Calculated properties

r²SCAN+rVV10 run on orthorhombic PtGe2(010)/orthorhombic SnS(100) finished: minimum atom–atom distance between film and substrate = 2.37 angstrom, interfacial dipole energy = 0.69 eV
r2SCAN run on a-Al2O3/Ru3Pd interface (remark: a learned potential made the glass) finished: work function of the separated electrode = 4.523 eV, work of separation W_sep without relaxation = 1.316 J/m2
r²SCAN+rVV10 run on tetragonal ZrS(001)/cubic GaSb(110) (remark: this method failed a lab check: work of separation) finished: W_sep = 0.64 J/m2
r²SCAN+rVV10 run on cubic InAs(100)/tetragonal BaTiO3(100) finished: W_sep = 0.74 J/m2, minimum atom–atom distance between film and substrate = 2.24 angstrom, interfacial dipole energy = 0.46 eV
r²SCAN+rVV10 with HSE06 band edges run on 1L-BiOI in contact with Ru(11-20) (remark: this method failed a lab check: a barrier's change between two contacts, against spectra) finished: Schottky barrier Φ_p = 2.575 eV
r²SCAN+rVV10 run on hexagonal MgB2(10-11)/cubic RbCaF3(100) finished: minimum atom–atom distance between film and substrate = 2.06 angstrom, interfacial dipole energy = 1.79 eV
r²SCAN+rVV10 with HSE06 band edges run on 1L-ZrS3 in contact with W(110) (remark: the sheet didn't stay whole; this method failed a lab check: a barrier's change between two contacts, against spectra) finished: Schottky barrier Φ_n = 0.04 eV, Schottky barrier Φ_p = 1.984 eV
r²SCAN+rVV10 with HSE06 band edges run on orthorhombic Ca3AsN(110) grown on tetragonal PdSe(100) finished: VBO (Ca3AsN − PdSe) = 0.48 eV, CBO (Ca3AsN − PdSe) = 1.20 eV
HSE06 + spin-orbit coupling run on In0.0625Al0.9375As0.6875P0.3125/GaAs, pseudomorphic on GaAs(001) finished: CBO (GaAs − In0.0625Al0.9375As0.6875P0.3125) = -0.025 eV, VBO (In0.0625Al0.9375As0.6875P0.3125 − GaAs) = -0.630 eV, calculated band gap of In0.0625Al0.9375As0.6875P0.3125 = 1.959 eV, calculated band gap of GaAs = 1.304 eV
a dielectric-dependent hybrid + spin-orbit coupling run on SrxCa1−xTiO3 (x = 0.5)/La0.5Bi0.5Al0.5Sc0.5O3, pseudomorphic on La0.5Bi0.5Al0.5Sc0.5O3(001) (remark: this method failed a lab check: barrier for electrons) finished: CBO (La0.5Bi0.5Al0.5Sc0.5O3 − Sr0.5Ca0.5TiO3) = 0.622 eV
HSE06 + spin-orbit coupling run on AlxGa1−xAs (x = 0.625)/AlAs, pseudomorphic on GaAs(001) finished: CBO (AlAs − Al0.625Ga0.375As) = -0.208 eV, VBO (Al0.625Ga0.375As − AlAs) = 0.225 eV, calculated band gap of Al0.625Ga0.375As = 1.955 eV, calculated band gap of AlAs = 1.971 eV
r²SCAN+rVV10 run on C15 PrMg2(111)/InSe(0001) (P63/mmc) (remark: this method failed a lab check: work of separation) finished: W_sep = 1.79 J/m2
HSE06 + spin-orbit coupling run on Zn0.25Cd0.5Mg0.25S/GaAs on GaAs(110) finished: VBO (Zn0.25Cd0.5Mg0.25S − GaAs) = -1.687 eV, calculated band gap of Zn0.25Cd0.5Mg0.25S = 2.842 eV, calculated band gap of GaAs = 1.304 eV
r²SCAN+rVV10 with HSE06 band edges run on tetragonal TiH2(101)/HfO2(001) (Pbca) (remark: this method failed a lab check: a barrier's change between two metals on one substrate) finished: Schottky barrier Φ_n = 1.05 eV, Schottky barrier Φ_p = 4.96 eV
r²SCAN+rVV10 run on P-4m2 Si3Ge(112) [diamond structure (110)] on Pbam Bi2Al4O9(010) finished: W_sep = 1.34 J/m2, minimum atom–atom distance between film and substrate = 1.65 angstrom, interfacial dipole energy = 1.87 eV
r2SCAN run on GaAs(100) with a LaSi overlayer finished: γ_int = -1.15 J/m2